[PBEsol at r2SCAN's lattice] alpha-quartz SiO₂ [P3₂21], boron–sulfur complex (B_Si–S_O), charge -1, C1 symmetry, local vibrational mode: the highest of 2, in a phonon gap (remark: its lab check passed, but had no case like this): ω_harm = 914 cm-1
[r2SCAN+rVV10] hydroxyl-terminated monoclinic HfO₂(1̄11) with 2.3 terminal and 2.3 bridged OH per nm², band of the bend of CH bonded to two C (the 4th highest in wavenumber of 9 such; 2 modes per cell) at the reacting site after the step OH* + aniline → NHPh* + H2O, in-plane cell area of 1.3 nm² (remark: such values missed their lab check in r2SCAN+rVV10; the product may have lower forms): intensity-weighted centroid of the harmonic frequencies = 1189 cm-1
[rev-vdW-DF2] hydroxylated alpha-Al₂O₃ (0001) carrying 15.3 × 10¹⁴ bridging OH/cm², band of the Al-O stretch of OH bonded to two Al (mixed with the motion of the slab's own bonds; 2 modes per cell) at the reacting site after the step O-H* + O-HfCl3* → (O)2HfCl2* + HCl (earlier: HfCl4 binds at O-H and loses Cl as HCl), in-plane cell area of 1.4 nm² (remark: such values missed their lab check in r2SCAN+rVV10; the product may have lower forms; less sure, as it couples to atoms that were held): intensity-weighted centroid of the harmonic frequencies = 653 cm-1
[RPBE at r2SCAN's lattice] diamond cubic Si [Fd-3m], Pt on Si's site next to interstitial O, charge 0, Cs symmetry, local vibrational mode: the highest of 2, an asymmetric Si-O-Si stretch: harmonic mode frequency ω (64-site supercell, Brillouin zone sampled at one point) = 1057 cm-1
[HSE06 at r2SCAN's lattice] β-Si₃N₄, boron on the silicon site, charge -1, Cs symmetry, local vibrational mode: the highest of 3, mostly of atoms other than the defect's B, in a phonon gap (remark: its lab check passed, but had no case like this): ω_harm = 818 cm-1
[HSE06-D3(BJ)] AlN(10-10), with one NH2 on each top Al and one H on each top N, band of the N-H stretch of hydrogen-bonded NH bonded to Al and Hf (one mode per cell) at the reacting site after the step N-H* + HfCl4 → N-HfCl3* + HCl, 0.9 nm² cell (remark: the product may have lower forms): harmonic vibrational wavenumber ν̃ = 3261 cm-1
[PBEsol at r2SCAN's lattice] InGaZnO₄ [P2/m], vacancy–hydrogen complex (V_Ga–Hᵢ), Ga and Zn ordered in rows, charge -2, Cs symmetry, local vibrational mode: the 3rd highest of 3, a bend or wag of H across its bond to O: ω_harm = 818 cm-1
[PBEsol] bare Ru(0001), band of the symmetric Ru-F stretch of F bonded to three Ru (one mode per cell) at the reacting site after the step MoF6 → MoF5* + F*, 1.0 nm² cell (remark: such values missed their lab check in r2SCAN+rVV10; the product may have lower forms): harmonic vibrational wavenumber ν̃ = 390 cm-1